Simulation summary

According to rev-vdW-DF2, Si2CGe (P-6m2) (pressure: 2 GPa) has a lattice parameter along the a axis of 3.617 angstrom, a c of 6.626 angstrom, a D_calc of 3.115 g cm⁻³, an average nearest-neighbour interatomic distance of 2.088 angstrom, a d_min(Ge–first shell) of 2.088 angstrom and a longest Ge–neighbour distance in the first coordination sphere of 2.088 angstrom.
According to DFT-LDA, Sn4Ge7Si (P3m1) (+1.6% biaxial strain in the (0001) plane) has a lattice parameter along the a axis of 4.199 angstrom, a c of 20.54 angstrom, a D_calc of 5.355 g cm⁻³, an average nearest-neighbour interatomic distance of 2.534 angstrom, a d_min(Sn–first shell) of 2.592 angstrom and a longest Sn–neighbour distance in the first coordination sphere of 2.718 angstrom.